Computed values

With r2SCAN+rVV10, we obtain for Fm-3m NbN(100)/P4/nmm SnO(001) (remark: this method failed a lab check: work of separation) a work of separation of 0.525 J/m².
With r2SCAN+rVV10, we obtain for Fm-3m TiC(100) on Fm-3m Au(111), fit 3 a work of separation of 1.74 J/m², a shortest distance across of 2.20 Å and a contact potential of -0.700 eV.
Calculations on P4/nmm PrSF(001)/P6$_{3}$/mmc WS$_{2}$(0001) with r2SCAN+rVV10 yield a work of separation of 0.292 J/m², a shortest distance across of 3.45 Å and an interface dipole of -0.0967 eV.
With r2SCAN+rVV10, we obtain for P4/mmm TiAl(110)/C2/m As$_{2}$Te$_{3}$(100) (remark: this method failed a lab check: work of separation) a work of separation of 2.04 J/m².
With r2SCAN+rVV10, we obtain for Fm-3m TiN(100)/Cmcm CaPtO$_{3}$(011) (remark: this method failed a lab check: work of separation) a work of separation of 2.86 J/m².
With r2SCAN+rVV10, we obtain for Pnma PtSi(100)/P-6m2 NbN(10-10) a work of separation of 1.99 J/m², a shortest distance across of 1.75 Å and a contact potential of -0.530 eV.
With r2SCAN+rVV10, we obtain for P4/mmm MnPt(101) on P212121 BaSiO3(001) (remark: this method failed a lab check: work of separation) a work of separation of 1.06 J/m².
With r2SCAN+rVV10, we obtain for Fm-3m TiN(100)/R-3m Cs$_{2}$O(0001) (remark: this method failed a lab check: work of separation) a work of separation of 0.374 J/m².
With r2SCAN+rVV10, we obtain for Pbcn V$_{2}$C(111)/C2/m HgCdO$_{2}$(11-1) (remark: this method failed a lab check: work of separation) a work of separation of 4.09 J/m².
Calculations on R-3m MoB$_{2}$(10-14)/Pmn2$_{1}$ TaIrTe$_{4}$(001) with r2SCAN+rVV10 yield a work of separation of 0.818 J/m², a shortest distance across of 2.70 Å and a contact potential of 0.209 eV.
Calculations on Pm-3m LaPd$_{3}$(110)/Ama2 Sr$_{2}$GeSe$_{4}$(010) with r2SCAN+rVV10 (remark: this method failed a lab check: work of separation) yield a work of separation of 1.37 J/m².
Calculations on Ca(111) on rock salt-type NbC(001) with r2SCAN+rVV10 yield a work of separation of 1.89 J/m², a work of adhesion (at most twice the metal's surface energy) of 1.12 J/m², a contact angle of 0 degrees and a spacing of 2.38 Å.
Calculations on Im-3m K(110) on P21/m HfSe3(001) with r2SCAN+rVV10 (remark: this method failed a lab check: work of separation) yield a work of separation of 1.37 J/m².
Calculations on P6$_{3}$/mcm Ta$_{5}$N$_{6}$(10-10)/Immm Rb$_{2}$PtS$_{2}$(001) with r2SCAN+rVV10 (remark: this method failed a lab check: work of separation) yield a work of separation of 1.26 J/m².
Calculations on Pm-3m BaMoO$_{3}$(110)/Pnma LaScO$_{3}$(100) with r2SCAN+rVV10 (remark: this method failed a lab check: work of separation) yield a work of separation of 2.96 J/m².
Calculations on P4/nmm CaHCl(001) on P63/mmc MoS2(0001) with r2SCAN+rVV10 yield a work of separation of 0.237 J/m², a shortest distance across of 3.44 Å and an interface dipole of 0.0340 eV.
Calculations on Fm-3m Pd(111)/P4$_{2}$/mnm MoO$_{2}$(101) with r2SCAN+rVV10 yield a work of separation of 2.55 J/m² and a shortest distance across of 2.11 Å.
With r2SCAN+rVV10, we obtain for P2$_{1}$/m Pt$_{6}$Si$_{5}$(001)/Fm-3m Au(100) a work of separation of 2.67 J/m², a shortest distance across of 2.51 Å and a contact potential of 0.0723 eV.
Calculations on P6$_{3}$/mmc Mg(10-10)/P-3m1 ZrTe$_{2}$(0001) with r2SCAN+rVV10 yield a work of separation of 0.779 J/m², a shortest distance across of 2.77 Å and a contact potential of -1.29 eV.
With r2SCAN+rVV10, we obtain for P-3m1 Sm2O2S(0001) on I41/amd HfSiO4(100) a work of separation of 1.51 J/m², a shortest distance across of 2.00 Å and an interface dipole of -1.32 eV.
With r2SCAN+rVV10, we obtain for Cmc2$_{1}$ Cs$_{2}$S$_{3}$(010)/Cmc2$_{1}$ SrBi$_{2}$Ta$_{2}$O$_{9}$(100) a work of separation of 0.600 J/m², a shortest distance across of 2.71 Å and an interface dipole of -1.74 eV.
With r2SCAN+rVV10, we obtain for F-43m BN(110)/C2/c BiO$_{2}$(100) a work of separation of 0.265 J/m², a shortest distance across of 2.98 Å and an interface dipole of 0.0373 eV.
Calculations on C2/m CuNbO$_{3}$(110)/Fm-3m KBr(100) with r2SCAN+rVV10 yield a work of separation of 0.482 J/m², a shortest distance across of 2.63 Å and an interface dipole of 1.77 eV.
With r2SCAN+rVV10, we obtain for R-3c Al2O3(0001) on P63/mmc AgCoO2(0001) a work of separation of 1.03 J/m², a shortest distance across of 2.20 Å and an interface dipole of -0.316 eV.
Calculations on Pa-3 PtAs$_{2}$(100)/Fm-3m LiF(100), coincidence cell 2 with r2SCAN+rVV10 yield a work of separation of 0.284 J/m², a shortest distance across of 2.95 Å and an interface dipole of 0.283 eV.
Calculations on Fm-3m Th(111)/P6$_{3}$/mmc Hf(0001) with r2SCAN+rVV10 yield a work of separation of 2.93 J/m², a shortest distance across of 3.00 Å and a contact potential of -1.02 eV.
With r2SCAN+rVV10, we obtain for Pm-3m SmRh(111)/P6$_{3}$/mmc WSe$_{2}$(0001) (remark: this method failed a lab check: work of separation) a work of separation of 1.05 J/m².
Calculations on NiAl(110) on Si-terminated 312 MAX-type Ti$_{3}$SiC$_{2}$(0001) with r2SCAN+rVV10 yield a work of separation of 3.07 J/m², a work of adhesion (at most twice the metal's surface energy) of 3.07 J/m², a contact angle of 57.6 degrees and a spacing of 1.88 Å.
With r2SCAN+rVV10, we obtain for Fd-3m Mg$_{2}$GeO$_{4}$(110)/I-43m Li$_{3}$NbO$_{4}$(110) a work of separation of 1.24 J/m², a shortest distance across of 1.82 Å and an interface dipole of -0.525 eV.
With r2SCAN+rVV10, we obtain for Fm-3m Al(111)/P-1 HfZrO$_{4}$(101) [baddeleyite (-101)] (remark: this method failed a lab check: work of separation) a work of separation of 1.12 J/m².
Calculations on P42/nmc HfO2(001) on P4/nmm Bi2OS2(001) with r2SCAN+rVV10 yield a work of separation of 0.378 J/m², a shortest distance across of 2.85 Å and an interface dipole of 0.272 eV.
With r2SCAN+rVV10, we obtain for Fm-3m AgCl(100) on Fm-3m BaO(100) a work of separation of 0.948 J/m², a shortest distance across of 2.39 Å and an interface dipole of 3.07 eV.